formula; space group; case; method; result; experiment
TiIrGe; Pnma; treated as non-magnetic; DFT-r2SCAN; "volumetric mass density 11.37 g/cm^3; atomization energy per atom 6.01 eV per atom; density of states at the Fermi energy 0.773 per eV per atom"; -
mercuric bromoiodide; P21; -; r2SCAN+D4; "volumetric mass density 6.09 g/cm^3; energy relative to the most stable decomposition products 8 meV atom⁻¹"; -
LiF; Amm2; -; DFT-r2SCAN; "volumetric mass density 2.25 g/cm^3; energy relative to the most stable decomposition products 53 meV atom⁻¹; atomization energy per atom 4.35 eV per atom"; LiF (Fm-3m): density 2.6 g/cm³ (single crystal, 293 K), cohesive energy 849 kJ/mol, or 4.4 eV per atom (298 K, enthalpy of atomization at 25 C)
LaIr2Sb2; P4/nmm; -; DFT-r2SCAN; "volumetric mass density 11.63 g/cm^3; energy relative to the most stable decomposition products 21 meV atom⁻¹; atomization energy per atom 5.41 eV per atom; density of states at the Fermi energy 0.59 per eV per atom"; -
RbRu2O5Cl; Cm; -; r2SCAN+rVV10; "volumetric mass density 4.38 g/cm^3; energy relative to the most stable decomposition products 112 meV atom⁻¹; atomization energy per atom 4.54 eV per atom"; -
MnTiO4; P-421m; -; r2SCAN+U; "volumetric mass density 4.68 g/cm^3; energy relative to the most stable decomposition products 22 meV atom⁻¹"; -
Ba3Fe2O7; Cmce; -; DFT-HSE06; volumetric mass density 6.24 g/cm^3; -
B2 potassium iodide; -; -; DFT-PBE; "volumetric mass density 3.37 g/cm^3; energy relative to the most stable decomposition products 70 meV atom⁻¹; atomization energy per atom 2.52 eV per atom"; "KI (Fm-3m): cohesive energy 527 kJ/mol (heats of formation); KI (cubic, Fm-3m): density 3.13 g/cm³ (specific gravity)"